{"formula": "SnCs2Ge3O9", "sg": "P6_3/m, hexagonal", "case": "gap: G0W0", "xc": "the Bethe-Salpeter equation (on r²SCAN's bands)", "BSE binding energy of the lowest singlet exciton [eV]": 0.630, "E(first bright exciton) − E(S_1) [meV]": 223, "energy spacing from the lowest singlet exciton (S_1) to the first nondark one [meV]": 223, "total oscillator strength of the lowest bright exciton [per nm³]": 0.24, "f_osc (first bright exciton, optimal polarization) [per nm³]": 0.7, "exciton singlet–triplet splitting [meV]": 233.1}